DFT results

| formula | space group | system | theory | remark | result |
|---|---|---|---|---|---|
| Pd₅VSi | P4/mmm, tetragonal | at the lattice parameters of TiPd₅Si | PET-OMat-S (machine-learned potential) | - | elastic stiffness c44 77.37 GPa; Poisson's ratio νH in the Hill approximation 0.317; vL (polycrystal) 5.071 km/s; S-wave velocity of the polycrystalline material 2.625 km/s; Debye temperature from elastic constants 352.7 K |
| Sc2Rh4Cu2B | I4/mmm | - | MS0 | doubtful: it includes the strain energy of another functional's geometry | formation enthalpy -0.7 eV atom⁻¹ |
| Ta₃B₄ | Immm, orthorhombic | (001) biaxial strain, ε = +1.2% | MACE-MPA-0 (machine-learned potential) | - | energy relative to the unstrained structure 6.152 meV per atom; mean biaxial stress (tension positive) 7.749 GPa |
| Mn16SnGe | C2/m | +3.6% uniaxial strain along [010] | TM | doubtful: the average over energy may be far from the value at the Fermi level itself, and can even change the other way | mean density of states in a window of roughly ±0.4 eV centred on EF 1.182 states/eV per atom |
| C₅H₃At₂N | Fmm2, orthorhombic | - | BEEF-vdW | - | average electron effective mass 1.24 mₑ |
| CuCo₇Nb₃Ti | R3m, rhombohedral | [11-20] axis strained uniaxially by -4.5% | r²SCAN | - | uniaxial normal stress (compression negative) -15.67 GPa |
| In5AlP5Sb | P3m1 | - | r²SCAN | - | volume per atom 26 A^3/atom |
| ordered GaP₀.₂As₀.₈ | R-3m, rhombohedral | - | GGA-PBEsol | - | volume per atom 18 A^3/atom |
| NaMoTl2F6 | Fm-3m | - | PBEsol+DMFT | - | calculated band-gap energy 2.1 eV |
| SnZn₂Ir₄Fe | P4/mmm, tetragonal | - | GGA-PBEsol | - | volume per atom 14 A^3/atom |
| Bi₂MgSr₂ | Cmc2₁, orthorhombic | - | HSE | - | calculated Eg (direct) 1.036 eV |
| Fe₈V₃Mg | R3m, rhombohedral | - | r2SCAN-L | doubtful | calculated band-gap energy 0.0 eV |
| corundum-type In2O3 | R-3c | +4.5% shear strain between [1-100] and [11-20] | GGA-PBEsol | - | energy relative to the unstrained structure 5.343 meV per atom; σ_shear 2.950 GPa |
| Bi₂Pt | C2/m, monoclinic | - | HSE | - | formation enthalpy -0.3 eV atom⁻¹ |
| Cu2ScAlO4 | R-3m | - | GGA-PBEsol | - | volume per atom 11 A^3/atom |
| ordered Ta₀.₅Nb₀.₅N | Imm2, orthorhombic | (001) biaxial strain, ε = -2% | SCAN | - | calculated band-gap energy 0.4 eV |